Calculated properties

We ran r2SCAN+D3(BJ)-ATM on RbBC₄N₄ (I4₁/a) and found that its computed widest gap near the Fermi level is 6.668 eV and its computed gap between filled and empty levels is 6.668 eV. When a neutral vacancy on the Al sublattice (site 1 of 2) in Al₆GaAs₇ (R3) (56-atom cell) is calculated with sX-LDA, the computed widest gap near the Fermi level is 0.876 eV, the net spin moment of the cell is 3 μB and the largest spin moment on one atom is 0.324 μB. When a Zn-on-Li substitution in BiTlLi₂Cl₆ (R-3) (1 in 6) is calculated with DD-RSH-CAM (remark: doubtful), the computed widest gap near the Fermi level is 3.014 eV. In the lab, undoped GaAs (phase not stated) shows a band gap of 1.42 eV (crystalline material). When a Bi-on-Ga substitution in SC16 GaAs (Pa-3) (1 in 16) is calculated with HISS+SOC, the computed widest gap near the Fermi level is 0.619 eV and the computed gap between filled and empty levels is 0.619 eV.